DFT results

Calculations on strontium bismuth antimonide (SrBiSb) (Cmcm, no. 63) with r²SCAN+rVV10, from the optical spectrum yield a plasma energy of the free electrons of 4.62 eV.
With r²SCAN, from the optical spectrum, we obtain for barium platinum germanide (BaPtGe3) (I4mm, no. 107) a plasma energy of the free electrons of 4.67 eV.
With r²SCAN, from the optical spectrum, we obtain for hafnium titanium antimonide (HfTiSb) (Pnma, no. 62) a plasma energy of the free electrons of 1.60 eV.
With r²SCAN, from the optical spectrum, we obtain for yttrium hafnium nitride (YHf2N3) (P-3m1, no. 164) a plasma energy of the free electrons of 6.83 eV.